Calculated properties

Crystal	Symmetry	Case	Method	Electronic density of states near the Fermi level (within about 0.2 eV) [states/eV per atom]
NiGeSb	R-3m, rhombohedral	with the lattice vectors of NiSnSb	SCAN	0.577